At the DD-r2SCAN level, the Li-Al pair (Li(i)–Al(Hf)) in m-HfO2 (ground-state structure at each charge state q) (remark: the supercell may bias an open shell's anisotropy; not checked against measurements) shows a min eig(P_ij), elastic dipole tensor, q = +1, E_F − E_VBM = 0 (positive for expansion) of -8.0 eV, a second-largest principal value of the elastic dipole tensor P_ij at q = +1 with the Fermi level at the valence band edge (positive sign for expansion) of -3.1 eV and a P_1 in the +1 charge state for E_F = E_v (elastic dipole principal values ordered P_1 ≥ P_2 ≥ P_3, positive for dilatation of the crystal) of 2.6 eV.